formula & space group & system & method & remark & result \\
\hline
HfVCSi & P4/mmm & on the lattice of HfZrCSi & PBEsol & - & mean nearest-neighbour distance 2.496 Å; mean V-site bond distance (CN = 6) 2.501 Å \\
zinc-blende GaP & F-43m & +1% biaxial strain in the (001) plane, other dimensions held & PBEsol & - & mean nearest-neighbour distance 2.370 Å; minimum first-shell distance around P 2.370 Å; largest P–ligand distance in the first coordination shell 2.370 Å \\
BaGaGeH & No. 156 & - & PBEsol & doubtful & mean nearest-neighbour distance 2.140 Å; d$_{avg}$ (Ga site to first-shell neighbours) 1.732 Å \\
TaMo2CN2 & P3m1 & on the lattice of TaNb2CN2 & PBEsol & - & mean nearest-neighbour distance 2.208 Å; mean Mo-site bond distance (CN = 6) 2.204 Å \\